DFT results

According to r2SCAN meta-GGA, Na2CaTe2O8 (space group P2) has a formation energy from the elements of -1.62 eV/atom.
At the r2SCAN meta-GGA level, YTi2O5F (space group Cm) shows a net magnetization of 0.00 μB/atom.
At the r²SCAN+rVV10, for the best-conducting or the mean polarisation level, SrIn2 (space group P6_3/mmc) (remark: above a zero of ε1 at 0.32 eV that is too damped to count) shows a lowest plasmon energy ħω_p (highest-conductivity or averaged polarization) of 11.04 eV.
In experiments on Li2NiF4 (inverse spinel, Fd-3m), the density is 3.44 g/cm³. According to r²SCAN+U, Li2NiF4 (space group Pbam) has a density ρ of 3.59 g/cm³ and an energy relative to competing phases of 22 meV per atom.
At the an optimally tuned hybrid with spin-orbit coupling level, LiInGeTe4 (space group I-4) shows a computed band gap Eg of 1.71 eV.
At the a learned potential, harmonic, on a structure that the potential relaxed and DFT didn't level, AuCdP (space group F-43m) shows a lowest Γ-point optical phonon frequency from a machine-learned potential (negative if imaginary) of -105 cm^-1, a ML-potential frequency of the top Gamma-point phonon excluding the LO shift of 134 cm^-1, a lowest cell-doubling zone-boundary phonon frequency (MLIP, imaginary modes shown as negative) of -28 cm^-1, a largest imaginary phonon frequency from a machine-learning potential (given as negative, 0 if none) of -105 cm^-1 and an upper limit of the phonon spectrum predicted by an ML potential of 274 cm^-1.
At the r2SCAN meta-GGA level, CaTiF6 (space group Fm-3m) shows a formation energy from the elements of -3.91 eV/atom.
At the r2SCAN meta-GGA level, NaSn5 (space group P-421m) shows a Drude plasma frequency calculated with r2SCAN of 4.36 eV, a 300 K resistivity of 8-nm-wide square nanowires calculated with the r²SCAN functional of 35.2 μΩ cm, a phonon-limited resistivity at 77 K from the Ziman formula (r2SCAN) of 8.54 μΩ cm, a r2SCAN relative temperature coefficient of the electron-phonon resistivity, d(ln ρ)/dT, at 300 K of 0.341 % per K, an electron transport lifetime τtr at 300 K (Drude model, r2SCAN) of 6.7 fs and a ratio of the largest to the smallest principal resistivity of 10.55.